DFT results

Calculations on an extra Ru atom in PSG with P:Si = 1:8 (charge 0, mean over cells) with DFT-r2SCAN (remark: not checked against measurements; the glass is a bond-switching model) yield a barrier to migrate 10 Å from its lowest site of 1.98 eV.